Computed values

compound; case; method; remark; E_f(Hf_Si) with respect to solid Hf and Si [eV]; segregation energy relative to the equivalent site 4.6 Å below the surface (negative if this site is favored) [eV]
Hf_Si defect 0.5 Å beneath the Si/Ti-terminated (131) surface of C54 TiSi2; c > b > a cell setting, Hf does not stay on the site when relaxed; rev-vdW-DF2; this method missed its lab check on pure metals; 0.05; -1.15